First-principles data

According to harmonic transition-state theory on RPBE//rev-vdW-DF2, the reaction CH3CO* → CH3* + CO* on Mo(110) has a log10 k_fwd (s⁻¹) at 200 °C of -0.7, a log10 k_fwd (s⁻¹) at 300 °C of 1.8, a log10 k_fwd (s⁻¹) at 400 °C of 3.5 and a log10 of the reverse rate constant in s⁻¹ at 300 °C, per site at unit coverages of 0.1. According to harmonic transition-state theory on r2SCAN+rVV10//rev-vdW-DF2, the Ru(CH₂CHCH₂) + O → Ru(CH₂CCH₂) + OH reaction with all species adsorbed on Ru(0001) (remark: the same calculation in rev-vdW-DF2 missed its lab check on barriers) has a lg(kf/s⁻¹) at 200 °C, site-normalised, unit coverages of -6.5, a lg(kf/s⁻¹) at 300 °C, site-normalised, unit coverages of -3.3, a lg(kf/s⁻¹) at 400 °C, site-normalised, unit coverages of -0.9 and a log10 of the reverse rate constant in s⁻¹ at 300 °C, per site at unit coverages of 1.8. According to harmonic transition-state theory on optB88-vdW//rev-vdW-DF2, the elementary step HCO* + * → CO* + H* on Rh(211) (remark: the same calculation in rev-vdW-DF2 missed its lab check on barriers) has a log10 k_fwd (s⁻¹) at 200 °C of 12.9, a log10 k_fwd (s⁻¹) at 300 °C of 13.0, a log10 k_fwd (s⁻¹) at 400 °C of 13.1 and a log10 of the reverse rate constant in s⁻¹ at 300 °C, per site at unit coverages of 2.0.